DFT results

Compound  Space group  Method  Result
CuYFrS₃  No. 63  r²SCAN+rVV10  absolute local spin moment on Cu including SOC 0.38 μB; absolute local spin moment on S including SOC 0.12 μB
Mn₂CuAc₃O₉  No. 164  r²SCAN+U  absolute local spin moment on Cu including SOC 0.48 μB; absolute local spin moment on Mn including SOC 2.93 μB; net spin moment with SOC 6.00 μB per formula unit
NpPuO5  C2/c  r²SCAN  absolute local spin moment on Np including SOC 1.45 μB; absolute local spin moment on Pu including SOC 2.51 μB; net spin moment with SOC 4.70 μB per formula unit
PbTa₃P₆O₂₄  No. 146  r²SCAN  absolute local spin moment on Pb including SOC 0.20 μB; net spin moment with SOC 1.00 μB per formula unit
Pu₂NaK₃O₉  No. 164  r²SCAN  absolute local spin moment on Pu including SOC 1.10 μB
IrPa₃Cs₂O₁₂  No. 12  r²SCAN  absolute local spin moment on Ir including SOC 0.63 μB
CoNiPt14  Amm2  r²SCAN  absolute local spin moment on Co including SOC 2.33 μB; absolute local spin moment on Ni including SOC 1.11 μB; net spin moment with SOC 6.33 μB per formula unit
MoTl₂RbBr₆  No. 14  r²SCAN+U+rVV10  absolute local spin moment on Mo including SOC 2.31 μB; net spin moment with SOC 3.00 μB per formula unit
Ti₄CrTe₈  No. 12  r²SCAN+rVV10  absolute local spin moment on Cr including SOC 3.49 μB; net spin moment with SOC 6.13 μB per formula unit
Mn₂YbGe₂  No. 139  r²SCAN  absolute local spin moment on Mn including SOC 3.56 μB
U₂RaNa₂O₇  No. 139  r²SCAN+U  absolute local spin moment on U including SOC 0.81 μB
Cr₄Bi₃GdO₁₂  No. 6  r²SCAN+U  absolute local spin moment on Gd including SOC 6.84 μB; absolute local spin moment on Cr including SOC 2.39 μB; net spin moment with SOC 6.97 μB per formula unit
CeCm4O10  I4/mmm  r²SCAN  magnitude of the Cm spin magnetic moment with spin-orbit coupling 5.67 μB; absolute local spin moment on O including SOC 0.13 μB; net spin moment with SOC 23.29 μB per formula unit
RbAgPaTe3  P21/m  r²SCAN+rVV10  absolute local spin moment on Pa including SOC 0.95 μB
V₃SeI₃Br₄  No. 1  r²SCAN+U+rVV10  absolute local spin moment on V including SOC 1.94 μB; net spin moment with SOC 6.02 μB per formula unit
MnAg4Au5  P4/mmm  r²SCAN  absolute local spin moment on Mn including SOC 4.27 μB